First-principles data

According to Boltzmann equation in PET-OMat, on a structure that the potential relaxed and DFT didn't, Mg2 Ni1 O3 [Immm] (temperature: 300, grain: 20) has an off-diagonal fraction κ<sub>OD</sub>/κ<sub>L</sub> at room temperature (phonon Boltzmann transport, MLFF) of 2.03 %, a 4-phonon scattering normalised by total scattering for heat-transporting modes at room temperature (phonon Boltzmann equation, MLFF) of 7.0 %, a phonon MFP at 50% of cumulative κ<sub>L</sub> at room temperature from the Boltzmann transport equation with an MLIP of 112.8 nm, an a-axis lattice thermal conductivity at room temperature (BTE, machine-learned potential) of 26.65 W/m·K, a κ<sub>lat</sub> along the b axis at room temperature from the phonon Boltzmann equation with a machine-learned potential of 22.55 W/m·K and a κ<sub>L</sub>,c(300 K) from MLIP + phonon BTE of 25.25 W/m·K.

According to LDA, LaAsO [Cmcm] has an average volume per atom of 18.9 Å³/atom.

According to r²SCAN, the Al3 Cu4 Ga6 Ni2(111) surface [P4/mmm] (no spin) has a work function of 4.63 eV.

According to GGA-PBEsol, B4 Hf1 Sc1 [Immm] has a calculated density of 7.57 g/cm^3, an energy relative to competing phases of -1 meV per atom and a total DOS at the Fermi energy of 0.19 per eV per atom.

When MnCr2O4 (Fd-3m) is measured, the saturation moment per atom is 0.171 μB (spinel, net moment below Curie temperature, conical spiral structure). At the r²SCAN+U level, spinel manganese chromite shows a site magnetic moment (max.) of 4.02 μB, a saturation magnetisation μ_0M_s of 0.15 T and an energy of the lowest non-ferromagnetic order relative to the ferromagnetic state of -25 meV per magnetic atom.

At the HSE level, Ga1 Sb1 Te1 Zn1 [R3m] shows a calculated direct band gap of 1.31 eV.

At the Boltzmann equation in r²SCAN level, Cu2BeTiSe4 [P-42m] (temperature: 300) shows a Tr(κ<sub>L</sub>)/3 (r2SCAN, T = 300 K) of 6 W/m·K, a lattice contribution to the thermal conductivity along the least conducting axis at room temperature, calculated by solving the BTE with the r²SCAN functional of 5.42 W/m·K, a ratio of largest to smallest principal lattice thermal conductivity at room temperature from the phonon Boltzmann equation at the r²SCAN level of 1.32, an average phonon linewidth-to-frequency ratio at room temperature from the Boltzmann transport equation with r2SCAN of 1.34 % and a fraction of the phonon thermal conductivity carried by interband tunneling at room temperature (r2SCAN BTE) of 0.90 %.

At the r²SCAN level, the As5 Ca1 Co4 Ge1 Na1 Ti2 W2(001) surface [Pm] (no spin) (remark: may be polar) shows a surface formation energy of 1.04 J/m².

According to r²SCAN+rVV10, the ordered In<sub>0.75</sub>Ga<sub>0.25</sub>N(110) surface [Pmn2<sub>1</sub>] has a surface formation energy of 1.80 J/m².

At the r²SCAN level, Ag1 O2 Sc1 [R-3m] shows an average volume per atom of 12.5 Å³/atom.

According to r²SCAN, Al2 Ca2 Cu1 O12 Sb2 Zn1 [P4<sub>2</sub>/n] (remark: the magnetic order is undecided) has a site magnetic moment (max.) of 0.67 μB, a saturation magnetisation μ_0M_s of 0.06 T and an energy of the lowest non-ferromagnetic order relative to the ferromagnetic state of 0.0 meV per magnetic atom.

According to r²SCAN+rVV10, P1 Sb1 Sn1 [Pbam] has a magnetic moment per atom of 0.00 μB/atom.

According to r²SCANh, MgAl2GeAs4 [I-4] has a magnetic moment per atom of 0.00 μB/atom.

At the Boltzmann equation in PET-MAD, on a structure that the potential relaxed and DFT didn't level, Li6NbS4I3 [R3] (temperature: 300) shows an off-diagonal fraction κ<sub>OD</sub>/κ<sub>L</sub> at room temperature (phonon Boltzmann transport, MLFF) of 7.76 %, a 4-phonon scattering normalised by total scattering for heat-transporting modes at room temperature (phonon Boltzmann equation, MLFF) of 17.0 %, a phonon MFP at 50% of cumulative κ<sub>L</sub> at room temperature from the Boltzmann transport equation with an MLIP of 34.7 nm, an a-axis lattice thermal conductivity at room temperature (BTE, machine-learned potential) of 1.71 W/m·K, a κ<sub>lat</sub> along the b axis at room temperature from the phonon Boltzmann equation with a machine-learned potential of 1.71 W/m·K and a κ<sub>L</sub>,c(300 K) from MLIP + phonon BTE of 1.63 W/m·K.

As measured, PbS (Fm-3m) has a formation enthalpy of -100.4 kJ/mol (298 K). At the r²SCAN+rVV10 level, galena (PbS) [Fm-3m] shows a heat of formation of -0.67 eV/atom.

At the r²SCAN+rVV10 level, La1 Sb1 Te1 [P4/nmm] shows a heat of formation of -1.49 eV/atom.

According to r²SCAN+rVV10, the (11-20) surface of ZrNb5 [P-3m1] has a surface formation energy of 2.31 J/m².

According to isotropic Eliashberg theory in r²SCAN, Nb4 O5 Ti1 [P4/mmm] (spin-orbit: if heavy) has a T<sub>c</sub> (iso. Eliashberg, r2SCAN, incl. any SOC correction) of 0.9 K.

At the r²SCANh level, Ge2 In4 Mg1 N8 Zn1 [Pc] shows a static ε<sub>r</sub> of 10.6.

At the HSE level, Be7 N6 Si1 [Pmm2] (temperature: 300) shows a c-axis lattice thermal conductivity at room temperature from the Boltzmann transport equation with HSE06 of 30.44 W/m·K.

According to r²SCAN, from the optical spectrum, SnW3O9 [P6/mmm] has a ħω_p (Drude) of 4.33 eV.

At the r²SCAN level, Au2 O4 Zn1 [I4<sub>1</sub>/amd] shows an average volume per atom of 14.2 Å³/atom.

At the Boltzmann equation in r²SCAN+rVV10 level, Pt2SiS6 [P-31m] (temperature: 300) shows an average lattice thermal conductivity at room temperature (r2SCAN+rVV10) of 40.4 W/m·K, a lattice contribution to the thermal conductivity along the least conducting axis at room temperature, calculated by solving the BTE with the r²SCAN functional of 3.11 W/m·K, a ratio of largest to smallest principal lattice thermal conductivity at room temperature from the phonon Boltzmann equation at the r²SCAN level of 18.96, an average phonon linewidth-to-frequency ratio at room temperature from the Boltzmann transport equation with r2SCAN of 0.35 % and a fraction of the phonon thermal conductivity carried by interband tunneling at room temperature (r2SCAN BTE) of 0.21 %.

At the r²SCAN level, the ordered Ta<sub>0.5</sub>Nb<sub>0.5</sub>N(20-1) surface [Pm] shows a surface formation energy of 3.08 J/m².